Formula & System & Method & Remark & Result \\
\hline
scission of a ring bond in cyclo[CH(O)CHCHCHCHCH]*, yielding CHCHCHCHCHCHO*, on Rh(111) & - & harmonic transition-state theory on RPBE//rev-vdW-DF2 & - & log10 of the forward rate constant in s⁻¹ at 200 °C 4.1; log10 of the forward rate constant in s⁻¹ at 300 °C 5.7; log10 of the forward rate constant in s⁻¹ at 400 °C 6.9; log₁₀ of the backward rate constant k_b (s⁻¹) at 300 °C 5.1 \\
the reaction CuI* + SiH3* → Cu* + SiH3I* on Cu(111) & - & harmonic transition-state theory on r2SCAN+rVV10//rev-vdW-DF2 & the same calculation in rev-vdW-DF2 missed its lab check on barriers & base-10 logarithm of the per-site forward rate constant in s⁻¹ at 200 °C and unit coverages 0.4; base-10 logarithm of the per-site forward rate constant in s⁻¹ at 300 °C and unit coverages 2.4; base-10 logarithm of the per-site forward rate constant in s⁻¹ at 400 °C and unit coverages 3.8; log10 of the reverse reaction rate per site in s⁻¹ at unit coverages and 300 °C 12.4 \\
ligand detachment step on Mo(321) (Mo((CH3)3CN)(N(CH3)2)* → (CH3)3CN* + Mo(N(CH3)2)*) & - & harmonic transition-state theory on rev-vdW-DF2 & this method missed its lab check on barriers; a ligand is bound by another atom than usual & log10 of the forward rate constant in s⁻¹ at 200 °C 6.0; log10 of the forward rate constant in s⁻¹ at 300 °C 7.3; log10 of the forward rate constant in s⁻¹ at 400 °C 8.2 \\
reaction Ta((CH3)3CN)(N(CH3)2)3* + H* → Ta((CH3)3CN)(N(CH3)2)2* + HN(CH3)2* on Si-terminated TaSi2(10-12) & - & harmonic transition-state theory on optB88-vdW//rev-vdW-DF2 & the same calculation in rev-vdW-DF2 missed its lab check on barriers; the saddle is only one stage's, and another may be higher; DFT didn't follow the whole path & base-10 logarithm of the per-site forward rate constant in s⁻¹ at 200 °C and unit coverages 0.9; base-10 logarithm of the per-site forward rate constant in s⁻¹ at 300 °C and unit coverages 3.2; base-10 logarithm of the per-site forward rate constant in s⁻¹ at 400 °C and unit coverages 4.7; log10 of the reverse reaction rate per site in s⁻¹ at unit coverages and 300 °C -4.9 \\
*SiCl2I → *SiCl2 + *I on NbSi2(10-12) (Si-terminated) & - & harmonic transition-state theory on r2SCAN+rVV10//rev-vdW-DF2 & the same calculation in rev-vdW-DF2 missed its lab check on barriers & log10 of the forward rate constant in s⁻¹ at 200 °C 11.9; log10 of the forward rate constant in s⁻¹ at 300 °C 12.0; log10 of the forward rate constant in s⁻¹ at 400 °C 12.1; log10 of the reverse reaction rate per site in s⁻¹ at unit coverages and 300 °C 7.1 \\
TiI* → Ti* + I* step on the mixed Si–Ti-terminated Ti5Si3(0001) slab & - & harmonic transition-state theory on rev-vdW-DF2 & this method missed its lab check on barriers; the saddle has no imaginary mode on a rigid slab & log10 of the forward rate constant in s⁻¹ at 200 °C 11.2; log10 of the forward rate constant in s⁻¹ at 300 °C 11.4; log10 of the forward rate constant in s⁻¹ at 400 °C 11.5 \\
surface step C2H5* + O* → CH3CH* + OH* on the (10-11) face of ruthenium & - & harmonic transition-state theory on rev-vdW-DF2 & this method missed its lab check on barriers & base-10 logarithm of the per-site forward rate constant in s⁻¹ at 200 °C and unit coverages 1.7; base-10 logarithm of the per-site forward rate constant in s⁻¹ at 300 °C and unit coverages 3.7; base-10 logarithm of the per-site forward rate constant in s⁻¹ at 400 °C and unit coverages 5.2; log10 of the reverse reaction rate per site in s⁻¹ at unit coverages and 300 °C 3.9 \\
the reaction SiHCl* → SiH* + Cl* on Ir(111) & - & harmonic transition-state theory on rev-vdW-DF2 & this method missed its lab check on barriers & log10 of the forward rate constant in s⁻¹ at 200 °C 11.3; log10 of the forward rate constant in s⁻¹ at 300 °C 11.6; log10 of the forward rate constant in s⁻¹ at 400 °C 11.7; log10 of the reverse reaction rate per site in s⁻¹ at unit coverages and 300 °C 9.7 \\
*SiFI3 → *SiFI2 + *I on NiSi2(111) (Si-terminated) & - & harmonic transition-state theory on r2SCAN+rVV10//rev-vdW-DF2 & the same calculation in rev-vdW-DF2 missed its lab check on barriers; the saddle is mainly another motion than the bond's breaking & log10 of the forward rate constant in s⁻¹ at 200 °C 9.5; log10 of the forward rate constant in s⁻¹ at 300 °C 10.0; log10 of the forward rate constant in s⁻¹ at 400 °C 10.4; log10 of the reverse reaction rate per site in s⁻¹ at unit coverages and 300 °C -1.5; log10 of the reactive uptake coefficient per gas-surface collision at T = 300 °C -1.9 \\
*SiClF → *SiCl + *F on Mo5Si3(110) (Si-terminated) & - & harmonic transition-state theory on r2SCAN+rVV10//rev-vdW-DF2 & the same calculation in rev-vdW-DF2 missed its lab check on barriers & log10 of the forward rate constant in s⁻¹ at 200 °C 2.4; log10 of the forward rate constant in s⁻¹ at 300 °C 4.2; log10 of the forward rate constant in s⁻¹ at 400 °C 5.4; log10 of the reverse reaction rate per site in s⁻¹ at unit coverages and 300 °C 7.4 \\
surface step AlH2(N(CH3)2)* → AlH2* + N(CH3)2* on the Al/Co-terminated CoAl(110) surface & - & harmonic transition-state theory on optB88-vdW//rev-vdW-DF2 & the same calculation in rev-vdW-DF2 missed its lab check on barriers & log10 of the forward rate constant in s⁻¹ at 200 °C 0.8; log10 of the forward rate constant in s⁻¹ at 300 °C 2.6; log10 of the forward rate constant in s⁻¹ at 400 °C 3.8; log10 of the reverse reaction rate per site in s⁻¹ at unit coverages and 300 °C 10.0; log10 of the reactive uptake coefficient per gas-surface collision at T = 300 °C 0.0 \\
WCl6_ads → WCl5_ads + Cl_ads on silicon-terminated tetragonal WSi2(112) & - & harmonic transition-state theory on RPBE//rev-vdW-DF2 & the barrier may be too low, as DFT didn't follow the whole path & log10 of the forward rate constant in s⁻¹ at 200 °C 12.9; log10 of the forward rate constant in s⁻¹ at 300 °C 12.8; log10 of the forward rate constant in s⁻¹ at 400 °C 12.8; log10 of the reverse reaction rate per site in s⁻¹ at unit coverages and 300 °C 3.8; log10 of the reactive uptake coefficient per gas-surface collision at T = 300 °C 0.0 \\
the reaction SiH2SiH2* → 2 SiH2* on Ru/Si-terminated CsCl-type RuSi(110) & - & harmonic transition-state theory on optB88-vdW//rev-vdW-DF2 & the same calculation in rev-vdW-DF2 missed its lab check on barriers; a bond is so stretched that an adsorbate may be little more than its pieces & log10 of the forward rate constant in s⁻¹ at 200 °C 3.7; log10 of the forward rate constant in s⁻¹ at 300 °C 5.2; log10 of the forward rate constant in s⁻¹ at 400 °C 6.3 \\
dissociation step *Ti(NH2)Cl → *TiCl + *NH2 on the (100) facet of TiN terminated by both N and Ti & - & harmonic transition-state theory on r2SCAN+rVV10//rev-vdW-DF2 & the same calculation in rev-vdW-DF2 missed its lab check on barriers & log10 of the forward rate constant in s⁻¹ at 200 °C -8.0; log10 of the forward rate constant in s⁻¹ at 300 °C -4.4; log10 of the forward rate constant in s⁻¹ at 400 °C -1.8; log10 of the reverse reaction rate per site in s⁻¹ at unit coverages and 300 °C 10.8 \\
reaction Mo((CH3)3CN)2(N(CH3)2)2* → Mo((CH3)3CN)2(N(CH3)2)* + N(CH3)2* on Si-terminated tetragonal MoSi2(112) precovered with 15.7 Si per nm² & in-plane cell area 1.65 nm² & harmonic transition-state theory on optB88-vdW//rev-vdW-DF2 & the same calculation in rev-vdW-DF2 missed its lab check on clean surfaces' barriers; the surface itself rearranges; the layer rearranges into a lower form than its reference; the search may have missed a lower arrangement of the layer; the layer is metastable; may be too fast, as any rise to the separated fragments isn't counted & log10 of the forward rate constant in s⁻¹ at 200 °C 10.1; log10 of the forward rate constant in s⁻¹ at 300 °C 10.5; log10 of the forward rate constant in s⁻¹ at 400 °C 10.8; log10 of the reactive uptake coefficient per gas-surface collision at T = 300 °C 0.0 \\
*SiH2OH → *SiHOH + *H on Mo3Si(110) (Si-terminated) & - & harmonic transition-state theory on r2SCAN+rVV10//rev-vdW-DF2 & the same calculation in rev-vdW-DF2 missed its lab check on barriers & log10 of the forward rate constant in s⁻¹ at 200 °C 11.5; log10 of the forward rate constant in s⁻¹ at 300 °C 11.8; log10 of the forward rate constant in s⁻¹ at 400 °C 12.0 \\
surface step CH3NC* + O* → CH2NC* + OH* on the (0001) face of cobalt & - & harmonic transition-state theory on r2SCAN+rVV10//rev-vdW-DF2 & the same calculation in rev-vdW-DF2 missed its lab check on barriers & base-10 logarithm of the per-site forward rate constant in s⁻¹ at 200 °C and unit coverages 1.0; base-10 logarithm of the per-site forward rate constant in s⁻¹ at 300 °C and unit coverages 2.8; base-10 logarithm of the per-site forward rate constant in s⁻¹ at 400 °C and unit coverages 4.1; log10 of the reverse reaction rate per site in s⁻¹ at unit coverages and 300 °C 8.3 \\
Mo(NH)Cl4* rearrangement to Mo(HCl)NCl3* over Mo/N-terminated β-Mo2N(001) & - & harmonic transition-state theory on rev-vdW-DF2 & this method missed its lab check on barriers; no saddle was found on the path & log10 of the forward rate constant in s⁻¹ at 200 °C -1.4; log10 of the forward rate constant in s⁻¹ at 300 °C 1.6; log10 of the forward rate constant in s⁻¹ at 400 °C 3.6 \\
reaction Ni(Cp)* → Ni* + (Cp)* on Ni-terminated δ-Ni2Si(100) (axes b < a < c) & - & harmonic transition-state theory on rev-vdW-DF2 & this method missed its lab check on barriers; the saddle has no imaginary mode on a rigid slab & log10 of the forward rate constant in s⁻¹ at 200 °C 6.6; log10 of the forward rate constant in s⁻¹ at 300 °C 7.8; log10 of the forward rate constant in s⁻¹ at 400 °C 8.6; log10 of the reverse reaction rate per site in s⁻¹ at unit coverages and 300 °C 10.2 \\
the reaction Al(CH3)BrCl* → AlBrCl* + CH3* on Al-terminated γ-TiAl(110) & - & harmonic transition-state theory on r2SCAN+rVV10//rev-vdW-DF2 & the same calculation in rev-vdW-DF2 missed its lab check on barriers; the slab's lower magnetic state isn't used & log10 of the forward rate constant in s⁻¹ at 200 °C 8.5; log10 of the forward rate constant in s⁻¹ at 300 °C 9.1; log10 of the forward rate constant in s⁻¹ at 400 °C 9.6; log10 of the reverse reaction rate per site in s⁻¹ at unit coverages and 300 °C 11.4; log10 of the reactive uptake coefficient per gas-surface collision at T = 300 °C 0.0 \\
the reaction Al(N(CH3)2)2Cl* → Al(N(CH3)2)2* + Cl* on Al/Sc-terminated Al3Sc(111) & - & harmonic transition-state theory on r2SCAN+rVV10//rev-vdW-DF2 & the same calculation in rev-vdW-DF2 missed its lab check on barriers & log10 of the forward rate constant in s⁻¹ at 200 °C 8.3; log10 of the forward rate constant in s⁻¹ at 300 °C 9.3; log10 of the forward rate constant in s⁻¹ at 400 °C 10.0; log10 of the reverse reaction rate per site in s⁻¹ at unit coverages and 300 °C 8.3; log10 of the reactive uptake coefficient per gas-surface collision at T = 300 °C 0.0 \\
surface reaction Al(CH3)2* + CuI* ⟶ Al(CH3)2I* + Cu* on the Al-terminated (001) slab of θ-phase CuAl2 & - & harmonic transition-state theory on r2SCAN+rVV10//rev-vdW-DF2 & the same calculation in rev-vdW-DF2 missed its lab check on barriers & base-10 logarithm of the per-site forward rate constant in s⁻¹ at 200 °C and unit coverages 4.0; base-10 logarithm of the per-site forward rate constant in s⁻¹ at 300 °C and unit coverages 5.4; base-10 logarithm of the per-site forward rate constant in s⁻¹ at 400 °C and unit coverages 6.4 \\
decomposition of the NH adsorbate to H and N adatoms on aluminum-terminated Al3Ti(110) & - & harmonic transition-state theory on RPBE//rev-vdW-DF2 & - & log10 of the forward rate constant in s⁻¹ at 200 °C 0.1; log10 of the forward rate constant in s⁻¹ at 300 °C 2.4; log10 of the forward rate constant in s⁻¹ at 400 °C 4.0; log10 of the reverse reaction rate per site in s⁻¹ at unit coverages and 300 °C 6.5 \\
Si2H6* + Cl* → SiH3SiH2* + HCl* on Si-terminated C54-TiSi2(111) & - & harmonic transition-state theory on rev-vdW-DF2 & this method missed its lab check on barriers; only an estimate, as no saddle converged & base-10 logarithm of the per-site forward rate constant in s⁻¹ at 200 °C and unit coverages 2.3; base-10 logarithm of the per-site forward rate constant in s⁻¹ at 300 °C and unit coverages 4.1; base-10 logarithm of the per-site forward rate constant in s⁻¹ at 400 °C and unit coverages 5.4; log10 of the reverse reaction rate per site in s⁻¹ at unit coverages and 300 °C 9.4 \\
the reaction RuO4* → RuO3* + O* on Al-terminated RuAl(100) precovered with 2.8 CH3 per nm² & 1.07 nm² cell & harmonic transition-state theory on rev-vdW-DF2 & this method missed its lab check on clean surfaces' barriers; the surface itself rearranges; the barrier may be too high, as the path starts above the reactants' lowest state; may be too fast, as any rise to the separated fragments isn't counted & log10 of the forward rate constant in s⁻¹ at 200 °C 3.9; log10 of the forward rate constant in s⁻¹ at 300 °C 5.6; log10 of the forward rate constant in s⁻¹ at 400 °C 6.8 \\